InGa3AlSb5 (space group Imm2), -2.4% biaxial strain in the (001) plane; DFT (PBE); lattice constant a: 4.361 Å; lattice constant b: 4.363 Å; lattice constant c: 32.06 Å; density: 5.225 g/cm³; mean distance to the nearest neighbour: 2.692 Å; shortest distance from In to its first shell of neighbours: 2.814 Å